Simulation summary

The reaction Al(HCOO)* + 2 F* → Al vacancy + AlF2(HCOO)(g) at a top Al atom (originally bonded to 3 O and 3 F) on fluorinated α-Al2O3 (0001) surface with an F coverage of 15.3 nm⁻² (1.37 nm² cell) was studied in HSE06-D3(BJ)//r²SCAN+rVV10 (remark: not checked against measurements), where its desorption energy of the etching product equals 3.72 eV.